Calculated properties

Compound; Symmetry; Case; Theory; Remark; Result
RbCuGaN2 (rubidium copper gallium nitride); No. 115; -; PET-OMat-S (machine-learned potential); -; volume 17.8 Å^3/atom
Ge4 S1 Se2 Te1; No. 6; ε_[100] = +1.5%, uniaxial; rev-vdW-DF2; -; volume 24.4 Å^3/atom
Ba1 Br1 P1 Yb1; No. 160; ε_[0001] = -2.4%, uniaxial; PBE; -; volume 31.8 Å^3/atom
CoNb3S6; P6322; -3% biaxial strain in the (0001) plane; SevenNet-0 (machine-learned potential); -; "E_strain 24.04 meV per atom; mean in-plane normal stress in the tension-positive convention -8.084 GPa"
Mg2 N4 Si1 Sn1; No. 82; -1% biaxial strain parallel to (001); HSE06@PBE; -; calculated VBM–CBM gap 3.44 eV
TiSSe; P-6m2; P-6m2 order with 50% unlike pairs; PBE+D3(BJ); doubtful; mean density of states in a window of roughly ±0.4 eV centred on E_F 0.391 states/eV per atom
ordered Na1.5Li1.5Sb; No. 156; in the Na3Li3As2 lattice; r2SCAN; -; conduction-band effective mass 0.35 m₀
Mo2 S1 Te7 W2; No. 6; ε_[100] = +2%, uniaxial; rev-vdW-DF2; -; "unit-cell edge length a 6.156 Å; lattice parameter b 3.477 Å; c 13.94 Å; calculated density 8.262 g cm⁻³; average nearest-neighbor distance 2.656 Å; distance from sulfur to the closest atom in its first coordination shell 2.419 Å"
ordered Hf0.75Ti0.25S2; -; ultrathin sheet, both in-plane lattice constants changed by -2%; r2SCAN; -; calculated VBM–CBM gap 0.79 eV
Be1 Pb1 S1 Te1; No. 160; ε_[11-20] = -2.4%, uniaxial; vdW-DF-cx; -; average Fermi velocity 11.13 10⁵ m/s
Mg2ZnO3; P-6m2; +0.5% biaxial strain in the (0001) plane; PBE; -; volume 11.6 Å^3/atom
Al1 Ga1 N1 P1; No. 156; -0.8% biaxial strain parallel to (0001); SevenNet-l3i5 (machine-learned potential); -; volume 15.3 Å^3/atom